DFT results

Calculations on tetragonal tungsten disilicide with B3LYP yield a lattice constant a of 3.249 Å and a lattice constant c of 7.862 Å. Measurements on it find a = 3.212, c = 7.88 Å (tetragonal).
Calculations on gallium antimonide with OFR2 yield a lattice constant a of 6.087 Å. Measurements on it find a = 6.095 Å (zincblende).